Computed values

When a Si dangling-bond defect (nearest neighbors: two O, one Si) near the Si0.75Ge0.25(110)/SiO2 interface with the Si0.75Ge0.25 epitaxially strained to Si (1.4 Å into the amorphous SiO2 from interface 1, total charge 0, reaction: Si-H + NH3 → Si-NH2 + H2) is calculated with HSE06 (remark: one path at one site in one model; an end point may not be fully relaxed; more than one step, with one saddle converged; not checked against measurements), the energy of the transition state relative to the neutral passivated site alone and NH3 in the gas is 1.27 eV.